DFT results

Formula & Space group & Functional & Average TD-DFT excitation energy of the F-center absorption band [eV] & Photon energy hν of the lowest F-centre band component (TDDFT) [eV] & Splitting of the F-center band components at the TD-DFT level [eV] \\
\hline
cubic Mg$_4$Al$_6$O$_{13}$ & I$\bar{4}$3m & TDDFT on the F centre (PBE0, in an embedded cluster) & 5.24 & 4.76 & 0.82 \\
tetragonal KNa$_2$Mg$_2$F$_7$ & I4/mmm & TDDFT on the F centre (PBE0, in an embedded cluster) & 3.79 & 3.50 & 0.89 \\
wurtzite BeS & P63mc & TDDFT on the F centre (PBE0, in an embedded cluster) & 2.93 & 2.78 & 0.22 \\